At the DFT (r2SCAN) level, Ti on Ru's site in amorphous Ru50Ti50 (mean over sites) (remark: this method missed its lab check; a learned potential made the glass; only 2 sites gave a value; sites were chosen for an easy hop of the host's atom) shows a ΔEa vs Ru self-diffusion, vacancy hop (barrier difference − binding) of 0.26 eV.

At the RPBE on r2SCAN geometries level, amorphous Ru₈₀P₂₀ with one Ru atom replaced by Ga (site average) (remark: the same calculation in r2SCAN missed its lab check; a learned potential made the glass; some hops end in hardly any well; sites were chosen for an easy hop of the host's atom) shows a ΔEa vs Ru self-diffusion, vacancy hop (barrier difference − binding) of -0.82 eV.

According to DFT (r2SCAN), amorphous Ru₈₀P₂₀ with one Ru atom replaced by Pd (site average) (remark: this method missed its lab check; a learned potential made the glass; sites were chosen for an easy hop of the host's atom) has a ΔEa vs Ru self-diffusion, vacancy hop (barrier difference − binding) of -0.45 eV.